Calculated properties

| Crystal | Space group | Case | Theory | Remark | Result |
|---|---|---|---|---|---|
| Si(001)-2x1 with a chemisorbed H layer | - | gain peak (mostly the Ge-H stretch of GeH bonded to three Si) in the infrared difference spectrum (after less before, reacting groups only, field normal to the surface, 20 cm-1 line width) of the step H* + H* → H2(g) (with one atom from each of two neighbouring top atoms that aren't dimerised (SiH-H and GeH-H); each site atom also has an outer H), 2.4 nm² supercell | r2SCAN+rVV10 | not checked against measurements; this method's intensities are noisy on Si and Ge, and weak ones by twofold or more; the product may have lower forms | IR intensity increase ΔI per cell, as one line of the same peak height 24 km/mol |
| amorphous mixed oxide of indium, gallium and zinc in the atomic proportions 1:1:2 | - | O atom (neighbours Ga at 1.78 Å (which has 3 O), Zn at 1.96 Å (4 O), Zn at 2.02 Å (4 O); 3.41 Å from the defect) at an O vacancy (charge +2; the missing O was bonded to 1 In, 1 Ga and 2 Zn; nearest metals Zn at 2.4 Å, In at 2.5 Å, Zn at 2.7 Å, Zn at 2.9 Å and Ga at 3.0 Å), broadening = 1 eV, energy calibrated to expt. ZnO peak | LAK with a full core hole on r2SCAN geometries | such values missed their lab check; a learned potential made the glass; includes a lasting rearrangement of the glass | O K-edge absorption onset at a cross section of 0.25 Mb 531.00 eV; spectral centroid E_c of the oxygen K-edge absorption in the range 528 to 548 eV 538.36 eV; O K-edge XAS peak position (1st of 3 peaks) 532.7 eV; position of the 2nd of 3 oxygen K-edge absorption peaks 536.7 eV; position of the 3rd of 3 oxygen K-edge X-ray absorption peaks 538.8 eV |
| monoclinic HfO2 | P21/c | interstitial Mo, charge -3, spin 1/2, about C1 symmetry, nucleus: Hf with 7 O at 2.10 to 2.28 Å and 1 Mo at 2.55 Å, 2.55 Å from the atom with the most spin | HSE | this charge is never the stable one | site spin magnetisation (Voronoi-cell integration) 0.175 electrons; PAW-sphere s spin population of the atom 0.002 electrons; integrated p spin density inside the atomic PAW sphere 0.004 electrons; integrated d spin density inside the atomic PAW sphere 0.123 electrons |
| P42/nmc Hf0.5Zr0.5O2 containing 3.12 cation% Al, 3.12 cation% Y and compensating vacancies on 1.56% of O sites | - | relaxed lattice parameters and positions (zero stress), one Hf15Zr15AlYO63 SQS, no configurational averaging | HSE | the same calculation in r2SCAN+rVV10 missed its lab check; the tetragonal cell is distorted, and is tetragonal only on average | mean static k value at fixed strain 42.5; lowest eigenvalue of the clamped static dielectric tensor 19.4; intermediate principal component of the static permittivity tensor (clamped) 39.6; maximum principal value of the clamped static dielectric tensor (constant strain) 68.7 |
| TiB2 | P6/mmm | Si on B's site | RPBE on r2SCAN geometries | not checked against measurements; may not be converged with the cell's size | solution energy of Si relative to bulk Si and bulk B 3.02 eV |
| Pd_5 cluster on the clean GaN(10-10) surface | - | most favorable adsorption geometry found, cluster unreacted with the surface | rev-vdW-DF2 | the same calculation in r2SCAN+rVV10 missed its lab check | cluster binding energy per atom vs. separated adatoms on the surface (positive = bound) 0.48 eV; energy required to detach a single atom from the cluster onto the bare surface as an isolated adatom 0.98 eV; formation energy per atom with respect to bulk metal 0.84 eV; cluster binding energy per atom with respect to atoms in vacuum (> 0 if bound) 3.19 eV; energy cost of dividing into two surface-bound clusters with 3 and 2 atoms 1.32 eV |
| Au2InGa2 intermetallic | P63/mmc | geometry optimized at the r²SCAN level | HSE06 + Boltzmann transport with a constant mean free path | not checked against measurements | transverse ordinary magnetoresistance Δρ/ρ_0 (three-axis mean, B × mean free path = 100 T·nm) 1.8 %; transverse ordinary magnetoresistance Δρ/ρ_0 (three-axis mean, B × mean free path = 1000 T·nm) 42 %; relative resistivity change from orbital motion in a longitudinal magnetic field, averaged over three axes at Bℓ = 100 T nm 0.63 %; relative resistivity change from orbital motion in a longitudinal magnetic field, averaged over three axes at Bℓ = 1000 T nm 11 % |
| gaseous AlCl(OiPr)⁻ | - | singlet, anion of: chloro(isopropoxo)aluminium | ωB97X-D3(BJ) | - | ZPVE 2.699 eV |